Task: estimate the ωB97M-V/C-PCM//B3LYP-D4 result for NH₃-mediated Sn–O bond scission in aqueous Sn(CH₃)(OH)₂-OSn(OH)₂CH₃ (a molecular model of a tin-oxo photoresist) (3 added explicit waters, c(etchant) = 1 mol/L, via initial addition of the new group to the metal) (remark: this method missed its lab check; includes the metal's uptake of water; the metal may hold too few waters; forms with a further bridge, which can be much lower, were left out).
Answer: complexation free energy at 25 °C (reactant complex minus separated reactants) -27.3 kJ/mol, Gibbs free energy change at 25 °C from the separated reactants to transition state 1 (Sn-N bond-forming step) -8.0 kJ/mol, ΔG of the intermediate vs. separated reactants (bond intact, new ligand other than H2O on the metal, 25 °C) -41.0 kJ/mol, ΔG of TS2 vs. separated reactants (Sn–O cleavage, 25 °C) -14.8 kJ/mol and ΔG of the product complex vs. separated reactants (25 °C) -20.4 kJ/mol